First-principles data

compound	space group	system	theory	remark	⁹¹Zr isotropic hyperfine coupling constant [MHz]
monoclinic ZrO2	P21/c	Nb on Zr's site next to interstitial F, charge +1, spin 1/2, about C1 symmetry, nucleus: Zr with 7 O at 2.05 to 2.28 Å, 4.27 Å from the atom with the most spin	DD-PBE0 on HSE06 geometries	a lower, rearranged state exists; the isotropic part is numerically unsure by about 3 MHz; the isotropic part lacks core polarization	-9.09
HfZrO4	Pc	F on O's site next to Si on Hf's site, polar orthorhombic phase, Hf and Zr in alternate (001) planes, charge 0, spin 1/2, on the O site with 2 Hf and 1 Zr at a mean 2.11 Å, about C1 symmetry, nucleus: Zr with 7 O at 2.10 to 2.29 Å, 3.3 Å from the atom with the most spin	PBEsol on HSE06 geometries	this charge is never the stable one; the isotropic part is numerically unsure by about 3 MHz; the isotropic part lacks core polarization	-6.89